{"compound": "Cl substituting for Mo at the coincidence interface of tetragonal MoSi₂(110) with N-terminated TiN(111)", "system": "one solute per 0.71 nm² of interface, lattice-matched at 4:9 surface cells with a 0.1° twist, mismatch strain of 0.9% and 0.6% taken up by TiN", "method": "DFT-r2SCAN", "remark": "not checked against measurements; an idealized interface, with no sites tried inside the TiN; the fracture surfaces are metastable", "ΔEFS of a substitutional solute, bulk MoSi₂ site to MoSi₂ fracture surface (negative if bound) [eV]": -10.70}